tetragonal FePtNi6 (P4/mmm, tetragonal), neutral Fe_Ni defect (next to 8 Ni and 4 Pt), periodic cell with 32 atoms by DFT (PBEsol) => density of states within about 0.4 eV of the Fermi level 1.137 states/eV per atom, spin polarisation near the Fermi level -48.20 %, net spin moment of the cell 29.39 μB, largest spin moment on one atom 2.794 μB
hexagonal TaNbTiN3 (P-6m2, hexagonal), Bi_Ti defect (site 2 of 2), x_Bi = 16.7% by DFT (PBE) => density of states within about 0.4 eV of the Fermi level 0.354 states/eV per atom
tetragonal CeLaFe2Si2 (P4mm, tetragonal), Ba_La defect, 1 out of 4 by DFT (PBEsol) => density of states within about 0.4 eV of the Fermi level 1.389 states/eV per atom
1T-platinum ditelluride, neutral Te_Pt defect, periodic cell with 27 atoms by DFT (PBE) => density of states within about 0.4 eV of the Fermi level 0.435 states/eV per atom
perovskite YTiO3 by DFT (PBEsol) => density of states within about 0.4 eV of the Fermi level 0.519 states/eV per atom
orthorhombic ordered W0.5Mo0.5Pt (Pmm2, orthorhombic), Cr_Mo defect, 1 out of 8 by DFT (PBEsol) => density of states within about 0.4 eV of the Fermi level 0.673 states/eV per atom
NbWMo2S8 (Pmm2) by r2SCAN meta-GGA (remark: doubtful) => density of states within about 0.4 eV of the Fermi level 0.226 states/eV per atom
Nb2WMoS8 (Pmm2) by r2SCAN meta-GGA => density of states within about 0.4 eV of the Fermi level 0.398 states/eV per atom
monoclinic Ag2Au (C2/c, monoclinic) by DFT (PBEsol) => density of states within about 0.4 eV of the Fermi level 0.260 states/eV per atom
WC-type tantalum arsenide by DFT (PBE) => density of states within about 0.4 eV of the Fermi level 0.170 states/eV per atom
orthorhombic Pt2Pd4Si3 (Amm2, orthorhombic), Sb_Si defect (next to 5 Pd and 4 Pt), x_Sb = 16.7% by r2SCAN meta-GGA => density of states within about 0.4 eV of the Fermi level 0.198 states/eV per atom
tetragonal Re2Al (I4/mmm, tetragonal), Mn_Re defect, 1 out of 18 by DFT-LDA => density of states within about 0.4 eV of the Fermi level 0.452 states/eV per atom